Simulation summary

Formula & Space group & Case & Theory & Remark & Magnetization M [μ_B/atom] \\
\hline
CrIr$_{3}$ & Pm$\bar{3}$m & (111) face, 6.5 Å film & r2SCAN meta-GGA & doubtful & 0.5 \\
Na$_{5}$RuO$_{4}$ & C2/m & - & SCAN+rVV10 & - & 0.3 \\